{"compound": "ZrPtIn", "space_group": "F-43m, No. 216", "system": "neutral Pt on the In site (Pt_In), 24-atom cell, from the pure elements", "method": "r²SCAN+SOC", "formation energy [eV]": 0.77}
{"compound": "calcium nitride chloride", "space_group": "P6_3/mmc, No. 194", "system": "neutral Cl on the N site (Cl_N), 32-atom cell, from the pure elements", "method": "GGA-PBEsol", "formation energy [eV]": 0.96}
{"compound": "YPd4Ga8", "space_group": "C2/m, No. 12", "system": "neutral vacancy on the Ga sublattice (V_Ga) (14-fold site), 26-atom cell, from the pure elements", "method": "r²SCAN", "formation energy [eV]": 0.93}
{"compound": "Y3Co2Al9", "space_group": "Immm", "system": "neutral C interstitial, 28-atom cell, from the pure elements", "method": "MACE-MPA-0 (machine-learned potential)", "formation energy [eV]": 0.29}
{"compound": "HfPdSi", "space_group": "Pnma, No. 62", "system": "neutral interstitial Pd (Pd_i), 24-atom cell, from the pure elements", "method": "SCAN+rVV10", "remark": "doubtful: it includes the strain energy of another functional's geometry", "formation energy [eV]": 3.69}
{"compound": "Sc2As", "space_group": "P-62m, No. 189", "system": "neutral C interstitial defect (C_i), 27-atom cell, Sc-rich", "method": "GAM", "remark": "doubtful: it includes the strain energy of another functional's geometry", "formation energy [eV]": 1.65}
{"compound": "MgZn3SeTe3", "space_group": "R3m", "system": "neutral Zn-on-Te antisite (site 3 of 3), 32-atom cell, from the pure elements", "method": "r²SCAN", "formation energy [eV]": 3.74}
{"compound": "PbRuTeO6", "space_group": "P312", "system": "neutral Li interstitial, 27-atom cell, from the pure elements", "method": "MACE-MPA-0 (machine-learned potential)", "formation energy [eV]": -2.08}